First-principles data

## RbScC2O6 in R-3, no. 148
GGA-PBEsol results
static permittivity: 9